DFT results

Compound & Case & Method & Remark & Result \\
\hline
a-InGaO (In:Ga = 2:1) & In atom (neighbours O at 2.07, 2.09, 2.16, 2.23, 2.37 and 2.55 Å; nearest metal Ga at 3.20 Å; 3.06 Å from the defect) at interstitial H (charge +1; as a hydroxyl; nearest metals In at 2.5 Å, In at 2.5 Å, In at 2.8 Å, In at 3.0 Å and In at 3.1 Å) & LAK on r2SCAN geometries & such values missed their lab check, which had only other elements; a learned potential made the glass; the sign means little, as η is near 1 & ¹¹⁵In NMR quadrupolar coupling parameter C_Q 297 MHz; η (EFG) 0.90 \\
a-InZnO (In:Zn = 5:1) & In atom (bonded to 6 O; 3.80 Å from the defect) at an O vacancy with one H 2.3 Å away (charge -1; as H on metal; the missing O was bonded to 1 In and 2 Zn; the metals nearest to the vacant site are Zn at 1.5 Å, Zn at 1.6 Å, In at 1.8 Å, In at 3.0 Å and In at 3.7 Å) & LAK on r2SCAN geometries & such values missed their lab check, which had only other elements; a learned potential made the glass; it may ionize in a larger cell; metals trap two of the electrons, and in HSE06 such forms are almost never as stable as charge +1; the sign means little, as η is near 1 & ¹¹⁵In NMR quadrupolar coupling parameter C_Q -234 MHz \\
amorphous phase of In-Ga-Zn-O with 3:2:1 cation stoichiometry & In atom (with a share of the trapped electrons; neighbours O at 2.16, 2.19, 2.26 and 2.38 Å; nearest metal In at 3.12 Å; 3.23 Å from the defect) at interstitial H (charge -1; as a hydroxyl; nearest metals Ga at 2.5 Å, In at 2.6 Å, Zn at 2.6 Å, Zn at 3.0 Å and In at 3.1 Å) & r2SCAN & such values missed their lab check, which had only other elements; a learned potential made the glass; it may ionize in a larger cell; metals trap two of the electrons, and in HSE06 such forms are almost never as stable as charge +1; includes a lasting rearrangement of the glass & ¹¹⁵In NMR quadrupolar coupling parameter C_Q 219 MHz; η (EFG) 0.56 \\